Calculated properties

trigonal GeSnC in P3m1 / DFT (PBEsol) / formation energy: 0.62 eV per atom
trigonal MgZn2S3 in P3m1 / SevenNet-l3i5 (machine-learned potential) / formation energy: -1.01 eV per atom